First-principles data

According to r2SCAN, FeGe4Mg in I4/mcm has a resistivity times mean free path along worst axis of 89.7 ×10⁻¹⁶ Ω m².